First-principles data

- PdN2O6 (P21/c, monoclinic), H_i center: the study of a defect (r2SCAN+rVV10, against HSE06's band edges) mid-gap defect formation energy in the most favourable chemical-potential limit 2.25 eV
- RbIF (I4/mmm), interstitial H: the study of a defect (r2SCAN+rVV10, against HSE06's band edges) mid-gap defect formation energy in the most favourable chemical-potential limit 1.54 eV
- RhCuO2 (P63/mmc, hexagonal), H_i center: the study of a defect (r2SCAN, against HSE06's band edges) mid-gap defect formation energy in the most favourable chemical-potential limit 1.53 eV, formation energy of interstitial H⁺ with the Fermi level at the valence band maximum 0.89 eV
- LuGeSbO6 (P312, trigonal), H_i center: the study of a defect (r2SCAN, against HSE06's band edges) mid-gap defect formation energy in the most favourable chemical-potential limit 0.08 eV, ΔE_form(H_i, q = +1, E_F = E_VBM) for a H2 gas reservoir -2.58 eV